First-principles data

binary-encounter-Bethe (BEB) theory on G0W0 levels//ωB97X-D3(BJ) predicts that gaseous SnI3 (name: tin triiodide) (remark: not checked against measurements) has an electron energy at the ionization cross section maximum of 51 eV.

G0W0@ωB97X-D3(BJ)//ωB97X-D3(BJ) gives gaseous TiF2(NMe2)2 (name: bis(dimethylamido)difluorotitanium) (remark: not checked against measurements) a binding energy of occupied level 1 counted down from the HOMO, degenerate levels counted once of 8.8 eV, a binding energy of occupied level 2 counted down from the HOMO, degenerate levels counted once of 9.2 eV, a binding energy of occupied level 3 counted down from the HOMO, degenerate levels counted once of 11.6 eV, a binding energy of occupied level 4 counted down from the HOMO, degenerate levels counted once of 11.9 eV, a binding energy of occupied level 5 counted down from the HOMO, degenerate levels counted once of 13.4 eV and a binding energy of occupied level 6 counted down from the HOMO, degenerate levels counted once of 13.5 eV.

PBEsol + Landauer transport gives the Cu-substituted Σ5 (210)[001] STGB (Al site) of CsCl-type NiAl (solute coverage of 2.73 nm⁻²) (remark: the same calculation in r2SCAN missed its lab check on pure metals' clean boundaries; may not be converged) an added area-specific resistance vs. the undoped boundary of 0.108 fΩ m², a specific resistance (resistance × area) of 0.891 fΩ m², an average reflection probability R of 47.7 % and a Landauer G/A of 0.5351 ×10¹⁵ S/m².

r2SCAN+rVV10 predicts that GaN in the flat-layer P6_3/mmc-type hexagonal structure (planarity imposed), with Zn on 37.5% and Mo on 12.5% of cation sites (fully relaxed, single Ga24Zn18Mo6N48 SQS) (remark: an electronic state is unsure) has an effective coordination number (ECN) of N of 3.7 and an average bond length of N of 1.963 angstrom.